AlAs2Ga2P (F222) | GGA-PBEsol | average distance from P to its 6 nearest neighbors 2.623 angstrom
AsBrClPSr4 (P2/m) | HSE | average distance from P to its 6 nearest neighbors 3.000 angstrom | average distance from As to its 6 nearest neighbors 3.052 angstrom
AsC4Cd2PTa8 (Imm2) | r²SCAN | average distance from P to its 6 nearest neighbors 2.558 angstrom